DFT results

PBEsol run on LaPd2Al3 (P6/mmm) (remark: without LO-TO splitting) finished: highest zone-center phonon = 407 cm⁻¹
rev-vdW-DF2 run on Mg3Y (No. 221) finished: lowest optical phonon at the zone centre (negative if imaginary) = 156.9 cm⁻¹
HSE06 run on ZnSiN2 (I-42d) (remark: without LO-TO splitting) finished: highest zone-center phonon = 903 cm⁻¹
LDA run on FeCo4Mn (No. 191) (remark: doubtful) finished: magnetic moment = 0.6 μB per atom
r2SCAN run on InGa5P3As3 (No. 156), on the lattice of InGa5P3Sb3 finished: lowest optical phonon at the zone centre (negative if imaginary) = 39.42 cm⁻¹
MACE-MPA-0+D3(BJ) (machine-learned potential) run on SrScPO (No. 26) finished: shear modulus (Hill average) = 15.68 GPa, Young's modulus (Hill average) = 43.56 GPa, Poisson's ratio (Hill average) = 0.389, longitudinal speed of sound in a polycrystal = 5.133 km/s, transverse speed of sound in a polycrystal = 2.188 km/s, elastic Debye temperature = 259.8 K
HSE06 run on TaWMoP3 (No. 146) finished: density of states within about 0.2 eV of the Fermi level = 0.400 states/eV per atom
HISS+SOC run on chalcopyrite ZnGeP2, +1.12% shear strain between [100] and [001] finished: calculated smallest direct gap = 2.288 eV; vs experiment: unstrained ZnGeP2 (I-42d): smallest direct gap = 2.34 eV (300 K, reflectance spectra)
PBEsol run on CdMgZnSSe2 (No. 9), +1.5% uniaxial strain along [010] finished: energy relative to the unstrained cell = 0.907 meV/atom, uniaxial stress, positive in tension = 0.798 GPa
PBEsol run on RbKAu2SeS (No. 38) finished: calculated band gap = 1.8 eV
r²SCAN+rVV10+SOC run on MoB (I41/amd), +0.8% biaxial strain in the (100) plane finished: density of states within about 0.2 eV of the Fermi level = 0.322 states/eV per atom, energy relative to the unstrained cell = 2.637 meV/atom, mean in-plane stress, positive in tension = 5.070 GPa
HSE06+D3 run on 1T-HfS2 (P-3m1), at 4 GPa finished: calculated band gap = 1.4 eV; vs experiment: HfS2 (P-3m1) at ambient pressure: band gap = 1.96 eV
PET-OMat-S+D3(BJ) (machine-learned potential) run on SnZnSe2 (R3m), at 4 GPa finished: lowest optical phonon at the zone centre (negative if imaginary) = 37.47 cm⁻¹
PBEsol run on Sc2AgGa (No. 225) (remark: without LO-TO splitting) finished: highest zone-center phonon = 214 cm⁻¹
HSE06 run on ZrTe2 (No. 11) finished: volume = 29 Å³ per atom
r2SCAN run on In2NAs (No. 156) finished: density = 6.155 g/cm³, mean distance to the nearest neighbour = 2.297 Å, lattice constant a = 3.889 Å, lattice constant c = 6.563 Å, mean distance from the N site to its 4 nearest neighbours = 2.276 Å
PET-MAD-S 1.6 (machine-learned potential) run on NbMo2 (P4/nmm) finished: elastic constant C44 = 55.52 GPa, Poisson's ratio (Hill average) = 0.303, longitudinal speed of sound in a polycrystal = 5.102 km/s, transverse speed of sound in a polycrystal = 2.710 km/s, elastic Debye temperature = 354.1 K
HSE06 run on AgAl4 (No. 166), +1% uniaxial strain along [11-20] finished: lowest optical phonon at the zone centre (negative if imaginary) = 72.76 cm⁻¹
HISS run on BaCdIn3 (I-4m2), -1% uniaxial strain along [100] finished: calculated band gap = 0.0 eV
PBEsol+SOC run on CaFeOSe (No. 4) finished: magnetic moment = 0.0 μB per atom
LDA run on Sc4PSe3 (No. 221), +1% biaxial strain in the (111) plane finished: volume = 19 Å³ per atom
PBEsol run on PbBiF5 (C2/c) finished: bulk modulus = 44 GPa
HSE06 run on SrLa2O4 (No. 227) (remark: doubtful: it includes the strain energy of another functional's geometry) finished: formation energy = -3.3 eV per atom
HSE06 run on CaMgAl2 (No. 225), on the lattice of CaMgIn2 finished: calculated band gap = 0.0 eV